First-principles data

Calculations on Cu2HfO4 (space group I41/a, no. 88) with r2SCAN+U yield a bulk modulus of 220 GPa. Calculations on Rh3Bi2S2 (space group R-3m) with DFT (r2SCAN) yield a bulk modulus of 105 GPa.